[rev-vdW-DF2] amorphous SiO₂ with a surface OH density of 4.1 nm⁻², band of the bend of OH bonded to Mo and Si (one mode per cell) at the reacting site before the step O-H* + O-MoCl4* → (O)2MoCl3* + HCl (earlier: MoCl5 binds at O-H and loses Cl as HCl), 1.5 nm² supercell (remark: not checked against measurements; one small patch, and a learned potential made the glass): integrated IR absorption intensity per cell, polarised along the surface normal = 47 km/mol
[rev-vdW-DF2] otherwise H-covered Si(001)-2×1, band of the antisymmetric Si-H stretch of SiH2 bonded to Cl and Ge (one mode per cell) at the reacting site after the step SiH2Cl2(g) → SiH2Cl* + Cl* (at the two atoms of one dimer (bare Si and bare Ge)), 2.4 nm² cell (remark: not checked against measurements; the product may have lower forms): integrated IR absorption intensity per cell, polarised along the surface normal = 0.0 km/mol
[r²SCAN+rVV10] bare Ru(0001) surface, band of the in-plane vibration of H bonded to three Ru (the higher in wavenumber of 2 such; one mode per cell) at the reacting site after the step NH3 → NH2* + H* (NH3 dissociates at a bond to H), 1.0 nm² supercell (remark: not checked against measurements; the product may have lower forms): integrated IR absorption intensity per cell, polarised along the surface normal = 0.3 km/mol
[r²SCAN+rVV10] (0001)-oriented β-Si₃N₄ with 6.0 NH₂ and 6.0 NH surface species per nm², band of the bend of NH bonded to two Si (the 2nd highest in wavenumber of 3 such; one mode per cell) at the reacting site after the step N-H* + SiMe3Cl → N-SiMe2Cl* + CH4, 1.5 nm² supercell (remark: not checked against measurements; the product may have lower forms): integrated IR absorption intensity per cell, polarised along the surface normal = 0.3 km/mol
[r²SCAN+rVV10] Ge(100)-(2×1), with one OH and one H on each dimer, and every OH on the same side of the row, band of the Hf-Cl stretch of Cl bonded to Hf (the lower in wavenumber of 2 such; one mode per cell) at the reacting site after the step O-H* + HfCl4 → O-HfCl3* + HCl, 1.3 nm² cell (remark: not checked against measurements; this method's intensities are noisy on Si and Ge, and weak ones by twofold or more; the product may have lower forms): integrated IR absorption intensity per cell, polarised along the surface normal = 0.9 km/mol
[r²SCAN+rVV10] hydroxylated (-111) surface of monoclinic HfO₂ with 2.3 terminal OH/nm² and 2.3 bridging OH/nm², band of the Hf-Cl stretch of Cl bonded to Hf (one mode per cell) at the reacting site after the step O-H* + O-HfCl3* → (O)2HfCl2* + HCl (earlier: HfCl4 binds at O-H and loses Cl as HCl), 1.3 nm² supercell (remark: not checked against measurements; the product may have lower forms): integrated IR absorption intensity per cell, polarised along the surface normal = 12 km/mol
[r²SCAN+rVV10] hydroxyl-terminated α-Al₂O₃(0001) (15.3 μ-OH/nm²), band of the bend of OH bonded to two Al and Hf (mixed with the bend of OH bonded to two Al; the 2nd highest in wavenumber of 3 such; 2 modes per cell) at the reacting site after the step O-H* + Hf(OMe)4 → O-Hf(OMe)3* + MeOH, 1.4 nm² supercell (remark: not checked against measurements; the product may have lower forms): integrated IR absorption intensity per cell, polarised along the surface normal = 58 km/mol
[GGA-PBEsol] H/diamond(111) (one H on each outermost C), band of the Mo-Cl stretch of Cl bonded to Mo (mixed with the skeletal bend at Mo bonded to C, Cl and two O; one mode per cell) at the reacting site after the step C-H* + MoO2Cl2 → C-MoO2Cl* + HCl, 0.9 nm² supercell (remark: not checked against measurements; the product may have lower forms): integrated IR absorption intensity per cell, polarised along the surface normal = 11 km/mol
[r²SCAN+rVV10] AlN(10-10) with 1 ML NH₂ atop surface Al and 1 ML H atop surface N (one per site), band of the scissor of NH2 bonded to Al (4 modes per cell) at the reacting site before the step N-H* + Hf(NMe2)4 → N-Hf(NMe2)3* + HNMe2, 0.9 nm² supercell (remark: not checked against measurements): integrated IR absorption intensity per cell, polarised along the surface normal = 74 km/mol
[GGA-PBEsol] fluorinated hexagonal La2O3(0001), with 15.0 F per nm², band of the skeletal bend at La bonded to five F and three O (mixed with the antisymmetric La-F stretch of F bonded to three La; skeletal bend at La bonded to six F and two O; the lower in wavenumber of 2 such; one mode per cell), 1.2 nm² supercell (remark: not checked against measurements; one of several forms of this termination; rough, from few k-points): in-plane infrared intensity I_x + I_y per cell = 3.1 km/mol
[r²SCAN+rVV10] hydroxylated β-Ga2O3(010), with 5.8 terminal OH and 5.8 bridging OH per nm², band of the O-H stretch of OH bonded to Ga (4 modes per cell), 1.4 nm² cell (remark: not checked against measurements; noisy force constants): integrated IR absorption intensity per cell, polarised along the surface normal = 61 km/mol
[GGA-PBEsol] hydroxylated (10-10) face of wurtzite-phase ZnO with singly coordinated OH at 3.0 nm⁻², bridging OH at 3.0 nm⁻² and molecular H₂O at 3.0 nm⁻², band of the rock of OH2 bonded to Zn (mixed with the wag of OH2 bonded to Zn; bend of OH bonded to three Zn; 4 modes per cell), 1.3 nm² supercell (remark: not checked against measurements): integrated IR absorption intensity per cell, polarised along the surface normal = 13 km/mol